Simulation summary

HISS gives a film with its surfaces parallel to the (001) planes of CoRh2Te4 (~12 Å thick, indexed on the ordered crystal's axes) a largest spin moment on one atom of 1.855 μB.
r²SCAN+rVV10 predicts that Pb substituting for Cd in Cd2GeAs4 (Pnma) (1 in 8) has a substitution energy of 0.8 eV.
WC predicts that the orthorhombic GeSiTi (010) surface (#43) (film thickness 4.3 Å) (remark: doubtful) has a work function of 4.1 eV.
TM gives the (11-20) surface of ZrTi2Pt3Si3 (P3m1) (4.2 Å film) (remark: doubtful: it includes the strain energy of another functional's geometry) a surface energy of 2.2 J/m2.
EAM (force field) predicts that orthorhombic AgW5 (#65) (remark: without LO-TO splitting) has a top optical phonon of 228 cm-1.
mBEEF gives As substituting for Se (site 4 of 4) in Mo3ReSe8 (Imm2) (1 in 16) (remark: doubtful: it includes the strain energy of another functional's geometry) a substitution energy of -0.2 eV.
r²SCAN predicts that a neutral cadmium vacancy (V_Cd) in cubic CaCdF6Rb2 (#225) (40-atom host supercell) has a calculated widest gap near the Fermi level of 6.016 eV and a calculated gap between filled and empty levels of 0.000 eV.
OFR2 gives orthorhombic Ag3Cd2Pd3 (#69) (remark: doubtful: it includes the strain energy of another functional's geometry) an energy of mixing from Ag3Cd and Pd3Cd in the Pm-3m structure of -84.65 meV/atom.
r²SCAN predicts that a neutral tin vacancy (V_Sn) in monoclinic NiSnTe4 (#10) (24-atom host supercell) has a density of states within about 0.4 eV of the Fermi level of 0.506 states/eV per atom.
HISS predicts that Pd substituting for Cr in Cr3Si (Pm-3n) (1 in 24) has a density of states within about 0.4 eV of the Fermi level of 0.436 states/eV per atom.
HSE gives a neutral platinum vacancy (V_Pt) (4-fold site) in rhombohedral AlLaPt4Zn2 (#166) (32-atom supercell, referenced to the pure elements) (remark: doubtful: it includes the strain energy of another functional's geometry) a defect formation energy of 1.2 eV.
r²SCAN predicts that a neutral Ti-on-Si antisite (next to 2 Si, 4 Ta and 2 V) in TiTa2VSi8 (C2) (36-atom cell, from the pure elements) has a defect formation energy of -0.3 eV.